First-principles data

W5Mo7 in P2/m, V substituting for Mo (site 4 of 4), 1 in 14 / optB88-vdW / density of states within about 0.4 eV of the Fermi level: 0.565 states/eV per atom
AgLaMg₂ in F4̄3m, neutral Mg on the La site (Mg_La), 64-atom cell / LDA / density of states within about 0.4 eV of the Fermi level: 0.663 states/eV per atom
Cu₃Ag₂Co₂ in Cm / r2SCAN / density of states within about 0.4 eV of the Fermi level: 0.520 states/eV per atom / spin polarisation near the Fermi level: -50.33 % / largest spin moment on one atom: 1.981 μB
Ru₃TiSc₂Si₃ in Cm, Sb atom occupying a Si lattice site (Sb_Si) (next to 3 Ru, 4 Sc and 2 Ti), 1 in 9 / PBEsol (remark: doubtful: it relaxed to a cell whose proportions differ from the given one's by over 8%) / density of states within about 0.4 eV of the Fermi level: 0.440 states/eV per atom
Hf2CSi in P63/mmc, Ge substituting for Si, 1 in 8 / r2SCAN+D3(BJ)-ATM / density of states within about 0.4 eV of the Fermi level: 0.338 states/eV per atom
AgBa₅ in P4/mmm, Mg atom occupying an Ag lattice site (Mg_Ag), 1 in 4 / r2SCAN+SOC / density of states within about 0.4 eV of the Fermi level: 1.391 states/eV per atom
GaSiSn2Bi2 in Pm / HSE06 / density of states within about 0.4 eV of the Fermi level: 0.435 states/eV per atom / energy of mixing from GaSnBi and SiSnBi in the I4mm structure: 14.58 meV/atom
GaZr₄C₂P in P6̄m2, Sn atom occupying a Ga lattice site (Sn_Ga), 1 in 4 / LDA / density of states within about 0.4 eV of the Fermi level: 0.395 states/eV per atom
AgMo₇ in P4/mmm, neutral B interstitial (Bᵢ), 32-atom cell / HSE12 / density of states within about 0.4 eV of the Fermi level: 0.538 states/eV per atom
Mo3Al8 in C2/m, Ag substituting for Al (site 4 of 4), 1 in 24 / TM / density of states within about 0.4 eV of the Fermi level: 0.326 states/eV per atom
Nb₂PdS₄Se₂ in C2/m, Ga atom occupying a Pd lattice site (Ga_Pd), 1 in 5 / r2SCAN / density of states within about 0.4 eV of the Fermi level: 0.153 states/eV per atom
Ti₃Zr₃Ge₂P in P6̄2m / HSE06 / density of states within about 0.4 eV of the Fermi level: 0.284 states/eV per atom
Ti₄SiN₂ in Cmcm, neutral N self-interstitial (Nᵢ), 42-atom cell / r2SCAN / density of states within about 0.4 eV of the Fermi level: 0.469 states/eV per atom
TiAu2Sn in P4/mmm, neutral Au vacancy, 32-atom cell / AM05 / density of states within about 0.4 eV of the Fermi level: 0.742 states/eV per atom
AlCo₆Ta in P6̄m2, neutral Ta on the Co site (Ta_Co) (site 1 of 2), 24-atom cell / r2SCAN / density of states within about 0.4 eV of the Fermi level: 0.905 states/eV per atom / spin polarisation near the Fermi level: -48.85 % / net spin moment of the cell: 16.86 μB / largest spin moment on one atom: 1.395 μB
ZrHf₂Al₄C₆ in R3m, Sn atom occupying an Al lattice site (Sn_Al) (site 3 of 4), 1 in 16 / HSE06 / density of states within about 0.4 eV of the Fermi level: 0.073 states/eV per atom
MoNbTaP₃ in P3m1, N atom occupying a P lattice site (N_P) (next to 3 Nb and 3 Ta), 1 in 12 / PBEsol / density of states within about 0.4 eV of the Fermi level: 0.358 states/eV per atom
Sc₃GeN₂ in P6₃/mmc, As atom occupying a N lattice site (As_N), 1 in 12 / r2SCAN+D3(BJ)-ATM / density of states within about 0.4 eV of the Fermi level: 0.203 states/eV per atom
Ta₂ZrBa₃O₉ in P4/mmm, N atom occupying an O lattice site (N_O) (site 2 of 4), 1 in 18 / r2SCAN / density of states within about 0.4 eV of the Fermi level: 0.185 states/eV per atom
AlNb₄C₂As in P6̄m2, neutral As monovacancy (V_As), 32-atom cell / r2SCAN / density of states within about 0.4 eV of the Fermi level: 0.400 states/eV per atom
PtRuTa₂ in I4/mmm, Co atom occupying a Ru lattice site (Co_Ru), 1 in 8 / r2SCAN / density of states within about 0.4 eV of the Fermi level: 0.697 states/eV per atom
Zr₄AsN₂S in P6̄m2 / BEEF-vdW / density of states within about 0.4 eV of the Fermi level: 0.362 states/eV per atom
Al₄Ni₂PtCo in I4/mmm, neutral Co on the Pt site (Co_Pt), 32-atom cell / SCAN+rVV10 / density of states within about 0.4 eV of the Fermi level: 0.323 states/eV per atom / spin polarisation near the Fermi level: -1.50 % / net spin moment of the cell: 7.505 μB / largest spin moment on one atom: 1.400 μB
Ga6N3P2As in Pm, neutral N vacancy (site 1 of 3), 24-atom cell / PBEsol / density of states within about 0.4 eV of the Fermi level: 0.136 states/eV per atom
Sn₃Si₅CGe₇ in Cm / PBEsol / density of states within about 0.4 eV of the Fermi level: 0.120 states/eV per atom
Fe₂B₂O₅ (iron pyroborate) in P1̄, neutral Fe on the B site (Fe_B) (site 1 of 2), 36-atom cell / r2SCAN / density of states within about 0.4 eV of the Fermi level: 0.189 states/eV per atom / spin polarisation near the Fermi level: -99.88 % / net spin moment of the cell: 37 μB / largest spin moment on one atom: 3.802 μB
AlMn₅Nb₄ in P4/mmm, neutral Nb on the Al site (Nb_Al), 40-atom cell / PBEsol / density of states within about 0.4 eV of the Fermi level: 0.826 states/eV per atom
Co₄ScMgB₄ in P4/mmm, neutral Sc monovacancy (V_Sc), 40-atom cell / optB88-vdW / density of states within about 0.4 eV of the Fermi level: 0.392 states/eV per atom
Al₃PdCa₂ in R3̄m, Ge atom occupying an Al lattice site (Ge_Al), 1 in 12 / r2SCAN / density of states within about 0.4 eV of the Fermi level: 0.435 states/eV per atom
InPt₆Cr in P4/mmm / r2SCAN / density of states within about 0.4 eV of the Fermi level: 0.884 states/eV per atom / spin polarisation near the Fermi level: 38.25 % / largest spin moment on one atom: 3.098 μB
Ni₄PtCoFe₆ in Cm / PBEsol / density of states within about 0.4 eV of the Fermi level: 0.993 states/eV per atom / spin polarisation near the Fermi level: -21.20 % / largest spin moment on one atom: 2.645 μB
Mo₃NbS₃Se₅ in Cm, Bi atom occupying a Se lattice site (Bi_Se) (site 3 of 5), 1 in 10 / r2SCAN+D3(BJ) / density of states within about 0.4 eV of the Fermi level: 0.430 states/eV per atom